First-principles data

MgZr$_{2}$In (space group Fm-3m)
functional: HSE06 hybrid DFT
remark: doubtful: it includes the strain energy of another functional's geometry
formation energy: -0.1 eV per atom

Au4Al (space group I4/m)
functional: LDA (VWN)
density of states within about 0.4 eV of the Fermi level: 0.285 states/eV per atom

SnClBr3 (space group Cc)
functional: HSE06+D3(BJ)
calculated smallest direct gap: 2.854 eV

MgZn$_{3}$S$_{3}$Se (space group R3m), on the lattice of CdZn3S3Se
functional: DD-RSH-CAM
calculated smallest direct gap: 3.748 eV

Zr3S2Se4 (space group R3), +2% uniaxial strain along [0001], other dimensions held
functional: rVV10
lowest optical phonon at the zone centre (negative if imaginary): 58.23 cm⁻¹

Ni2NbPO7 (space group Cm)
functional: r2SCAN meta-GGA
remark: not the ground state
volume: 12 Å³ per atom

Y3Fe2Hg (space group P4/mmm)
functional: HSE06 hybrid DFT
remark: not the ground state; doubtful
volume: 24 Å³ per atom

NbZr$_{3}$N$_{4}$ (space group Pmmm)
functional: PET-MAD-S 1.6 (machine-learned potential)
volume: 12 Å³ per atom

Mg$_{3}$BN$_{3}$ (magnesium boronitride) (space group P4/mmm), +3% biaxial strain in the (001) plane, other dimensions held
functional: r2SCAN meta-GGA
mean distance to the nearest neighbour: 1.760 Å
shortest distance from Mg to its first shell of neighbours: 2.013 Å
longest distance from Mg to its first shell of neighbours: 2.311 Å

ZrF$_{4}$ (zirconium(IV) fluoride) (space group Fdd2)
functional: DFT (PBEsol)
lowest optical phonon at the zone centre (negative if imaginary): 75.65 cm⁻¹
mean electronic relative permittivity: 2.287
long-wavelength refractive index (mean over directions): 1.512
expt.: ZrF4 (monoclinic, C2/c): refractive index 1.59 (at 589 nm)

La$_{4}$SnSe$_{3}$ (space group I4/mmm), +1.6% uniaxial strain along [100], other dimensions held
functional: r²SCAN+SOC
density of states within about 0.2 eV of the Fermi level: 0.447 states/eV per atom

thortveitite-type indium digermanate (space group C2/m), +3.6% shear strain between [100] and [010]
functional: MACE-MPA-0 (machine-learned potential)
lowest optical phonon at the zone centre (negative if imaginary): -35.52 cm⁻¹